DFT results

Q: What does HSE06 give for HfAuIn (F-43m, #216)?
A: The electronic permittivity is 17.9, the refractive index is 4.24, the birefringence is 0.000, the reflectance below the gap is 0.382 and the electronic polarisability is 13.5 Å³ per formula unit.